Al5AsIn2Sb6 (space group R3m) by r2SCAN-L → calculated Eg^dir 0.179 eV
BCo4La (space group P6/mmm), spin-restricted by r2SCAN (remark: doubtful: it includes the strain energy of another functional's geometry) → relative energy (reference: run with ferromagnetic initial moments) 190.6 meV per Co atom